Simulation summary

According to r²SCAN, CoPd4Au [Pmmm] has a magnetisation of 0.40 T and a spin polarisation at Fermi level of -57 %.
At the r²SCAN+U level, MnPd2F8 [C2/c, No. 15] shows a hole mass (along c) of 1.9 m_e and a hole mass (normal to the bc plane) of 3.9 m_e.
At the r²SCAN level, Y2PdAuGa4 [Amm2, No. 38] shows an electrons per atom (filled shells, Ga 4s) of 1.1, a band centre from the Fermi level (filled shells, Ga 4s) of -6.92 eV, an electrons per atom (filled shells, Ga 4p) of 2.3 and a band centre from the Fermi level (filled shells, Ga 4p) of -3.21 eV.
According to GW (G0W0@r²SCAN), Mg2P2Se6 [R-3, No. 148] has a calculated band gap of 3.61 eV.